compound  symmetry  functional  result
CuRuFeMnTi$_2$  P4/nmm  PET-OMat, harmonic, on a structure that the potential relaxed and DFT didn't  lowest Γ-point optical phonon frequency from a machine-learned potential (negative if imaginary) 15 cm^-1; MLIP highest zone-center phonon frequency without the non-analytical correction 355 cm^-1; minimum phonon frequency over cell-doubling q-points with a machine-learned interatomic potential (negative values denote imaginary frequencies) -35 cm^-1; largest imaginary phonon frequency from a machine-learning potential (given as negative, 0 if none) -35 cm^-1; maximum phonon frequency (machine-learning potential) 357 cm^-1
CdCu$_3$SbS$_5$  P$\bar{4}$  PET-MAD, harmonic, on a structure that the potential relaxed and DFT didn't  lowest Γ-point optical phonon frequency from a machine-learned potential (negative if imaginary) 16 cm^-1; MLIP highest zone-center phonon frequency without the non-analytical correction 330 cm^-1; minimum phonon frequency over cell-doubling q-points with a machine-learned interatomic potential (negative values denote imaginary frequencies) 8 cm^-1; largest imaginary phonon frequency from a machine-learning potential (given as negative, 0 if none) 0 cm^-1; maximum phonon frequency (machine-learning potential) 333 cm^-1; ⟨ω$_{ph}$⟩ (ML potential) 182 cm^-1
V$_2$BaF$_{12}$  Fd$\bar{3}$  a learned potential, harmonic, on a structure that the potential relaxed and DFT didn't  lowest Γ-point optical phonon frequency from a machine-learned potential (negative if imaginary) 23 cm^-1; MLIP highest zone-center phonon frequency without the non-analytical correction 774 cm^-1; minimum phonon frequency over cell-doubling q-points with a machine-learned interatomic potential (negative values denote imaginary frequencies) 6 cm^-1; largest imaginary phonon frequency from a machine-learning potential (given as negative, 0 if none) 0 cm^-1; maximum phonon frequency (machine-learning potential) 774 cm^-1; ⟨ω$_{ph}$⟩ (ML potential) 304 cm^-1
Zn3AlAs3  P3m1  PET-MAD, harmonic, on a structure that the potential relaxed and DFT didn't  lowest Γ-point optical phonon frequency from a machine-learned potential (negative if imaginary) -19 cm^-1; MLIP highest zone-center phonon frequency without the non-analytical correction 346 cm^-1; minimum phonon frequency over cell-doubling q-points with a machine-learned interatomic potential (negative values denote imaginary frequencies) -19 cm^-1; largest imaginary phonon frequency from a machine-learning potential (given as negative, 0 if none) -19 cm^-1; maximum phonon frequency (machine-learning potential) 364 cm^-1
Y2Si  P-62m  PET-OMat, harmonic, on a structure that the potential relaxed and DFT didn't  lowest Γ-point optical phonon frequency from a machine-learned potential (negative if imaginary) 77 cm^-1; MLIP highest zone-center phonon frequency without the non-analytical correction 292 cm^-1; minimum phonon frequency over cell-doubling q-points with a machine-learned interatomic potential (negative values denote imaginary frequencies) 57 cm^-1; largest imaginary phonon frequency from a machine-learning potential (given as negative, 0 if none) 0 cm^-1; maximum phonon frequency (machine-learning potential) 292 cm^-1; ⟨ω$_{ph}$⟩ (ML potential) 150 cm^-1
PtBi$_2$O$_6$  P321  PET-MAD, harmonic, on a structure that the potential relaxed and DFT didn't  lowest Γ-point optical phonon frequency from a machine-learned potential (negative if imaginary) 68 cm^-1; MLIP highest zone-center phonon frequency without the non-analytical correction 624 cm^-1; minimum phonon frequency over cell-doubling q-points with a machine-learned interatomic potential (negative values denote imaginary frequencies) 35 cm^-1; largest imaginary phonon frequency from a machine-learning potential (given as negative, 0 if none) 0 cm^-1; maximum phonon frequency (machine-learning potential) 625 cm^-1; ⟨ω$_{ph}$⟩ (ML potential) 309 cm^-1
Zr$_2$CuN$_3$  R$\bar{3}$m  PET-MAD, harmonic, on a structure that the potential relaxed and DFT didn't  lowest Γ-point optical phonon frequency from a machine-learned potential (negative if imaginary) 86 cm^-1; MLIP highest zone-center phonon frequency without the non-analytical correction 743 cm^-1; minimum phonon frequency over cell-doubling q-points with a machine-learned interatomic potential (negative values denote imaginary frequencies) 35 cm^-1; largest imaginary phonon frequency from a machine-learning potential (given as negative, 0 if none) 0 cm^-1; maximum phonon frequency (machine-learning potential) 745 cm^-1; ⟨ω$_{ph}$⟩ (ML potential) 353 cm^-1
Sn$_2$Ga$_2$Ti  Immm  PET-MAD, harmonic, on a structure that the potential relaxed and DFT didn't  lowest Γ-point optical phonon frequency from a machine-learned potential (negative if imaginary) 6 cm^-1; MLIP highest zone-center phonon frequency without the non-analytical correction 270 cm^-1; minimum phonon frequency over cell-doubling q-points with a machine-learned interatomic potential (negative values denote imaginary frequencies) 3 cm^-1; largest imaginary phonon frequency from a machine-learning potential (given as negative, 0 if none) 0 cm^-1; maximum phonon frequency (machine-learning potential) 274 cm^-1; ⟨ω$_{ph}$⟩ (ML potential) 137 cm^-1
WMg$_2$Se$_4$  Cm  PET-MAD, harmonic, on a structure that the potential relaxed and DFT didn't  lowest Γ-point optical phonon frequency from a machine-learned potential (negative if imaginary) 6 cm^-1; MLIP highest zone-center phonon frequency without the non-analytical correction 316 cm^-1; minimum phonon frequency over cell-doubling q-points with a machine-learned interatomic potential (negative values denote imaginary frequencies) 3 cm^-1; largest imaginary phonon frequency from a machine-learning potential (given as negative, 0 if none) 0 cm^-1; maximum phonon frequency (machine-learning potential) 329 cm^-1; ⟨ω$_{ph}$⟩ (ML potential) 171 cm^-1
Sc4Si3  C2/c  PET-OMat, harmonic, on a structure that the potential relaxed and DFT didn't  lowest Γ-point optical phonon frequency from a machine-learned potential (negative if imaginary) 38 cm^-1; MLIP highest zone-center phonon frequency without the non-analytical correction 377 cm^-1; minimum phonon frequency over cell-doubling q-points with a machine-learned interatomic potential (negative values denote imaginary frequencies) 19 cm^-1; largest imaginary phonon frequency from a machine-learning potential (given as negative, 0 if none) 0 cm^-1; maximum phonon frequency (machine-learning potential) 378 cm^-1; ⟨ω$_{ph}$⟩ (ML potential) 216 cm^-1
Sn$_2$W$_3$  P$\bar{3}$m1  PET-MAD, harmonic, on a structure that the potential relaxed and DFT didn't  lowest Γ-point optical phonon frequency from a machine-learned potential (negative if imaginary) 5 cm^-1; MLIP highest zone-center phonon frequency without the non-analytical correction 192 cm^-1; minimum phonon frequency over cell-doubling q-points with a machine-learned interatomic potential (negative values denote imaginary frequencies) 2 cm^-1; largest imaginary phonon frequency from a machine-learning potential (given as negative, 0 if none) 0 cm^-1; maximum phonon frequency (machine-learning potential) 202 cm^-1; ⟨ω$_{ph}$⟩ (ML potential) 137 cm^-1
Al$_2$FeGe  Pmma  PET-OMat, harmonic, on a structure that the potential relaxed and DFT didn't  lowest Γ-point optical phonon frequency from a machine-learned potential (negative if imaginary) -44 cm^-1; MLIP highest zone-center phonon frequency without the non-analytical correction 451 cm^-1; minimum phonon frequency over cell-doubling q-points with a machine-learned interatomic potential (negative values denote imaginary frequencies) -44 cm^-1; largest imaginary phonon frequency from a machine-learning potential (given as negative, 0 if none) -44 cm^-1; maximum phonon frequency (machine-learning potential) 451 cm^-1